With GGA-PBEsol, we obtain for EuAgSF in P4/nmm a wavenumber of the lowest-lying optical phonon at the Brillouin zone centre (negative if imaginary) of 44.23 cm-1.

With PBEsol+DMFT, we obtain for NiCo3 in Pm-3m a highest long-lived on-site d-electron moment in the paramagnetic (PM) phase of 0.936 Bohr magnetons, an instantaneous d-shell moment (maximum over sites) of 1.658 Bohr magnetons and a mass enhancement factor of 2.562.

With revTPSS, we obtain for Cu3Au-type Ni3Sn ((001) in-plane biaxial strain of -1.5%) a density of states within about 0.2 eV of the Fermi energy of 0.645 states/eV per atom, an avg. Fermi velocity v_F of 1.597 10⁵ m/s, an E_strain of 5.088 meV per atom and a mean in-plane stress σ_∥ (positive = tensile) of -4.527 GPa.

With HSE, we obtain for AsGaIn3P3 in #6 (at 6 gigapascals) an a-axis lattice constant of 5.713 angstrom, a b of 4.017 angstrom, a lattice parameter c of 8.077 angstrom, a crystal density of 5.213 g/cm3, a nearest-neighbor distance averaged over all atoms of 2.419 angstrom and a shortest As–neighbor distance in the first coordination shell of 2.403 angstrom.

Calculations on Cd4Co in #87 with HSE yield a wavenumber of the lowest-lying optical phonon at the Brillouin zone centre (negative if imaginary) of 59.79 cm-1.

With rVV10, we obtain for As2FeO in #26 (-2.4% uniaxial strain parallel to [100]) a net spin moment of 0.00 Bohr magnetons per atom.

With SevenNet-0 (machine-learned potential), we obtain for NiPdPt2V2 in #25 (remark: doubtful: it relaxed to a cell whose proportions differ from the given one's by over 8%) an enthalpy of formation of -0.42 eV per atom.

With HSE, we obtain for Cs2GeCl5Br in I4mm (+1.6% uniaxial strain along [110]) a calculated band gap E_g of 3.21 eV.

Calculations on AlC4HfTa2 in #47 with PET-OMAD-S (machine-learned potential) yield a bulk modulus B_0 of 274 GPa.

With r²SCAN+D3(BJ), we obtain for La2OsPd in #38 an enthalpy of formation of -0.34 eV per atom.

Calculations on La5YAu4In2 in I4mm with PET-OMat-S (machine-learned potential) yield a C44 of 18.20 GPa, a ν_VRH of 0.351, a speed of sound (longitudinal, polycrystalline) of 3.099 km s⁻¹, an aggregate shear-wave velocity V_S of 1.484 km s⁻¹ and a Debye temperature from elastic constants of 164.2 K.

With Stillinger-Weber (force field), we obtain for HgZn4Te5 in I-4m2 (+2.4% shear strain between [100] and [001]) a wavenumber of the lowest-lying optical phonon at the Brillouin zone centre (negative if imaginary) of 36.66 cm-1.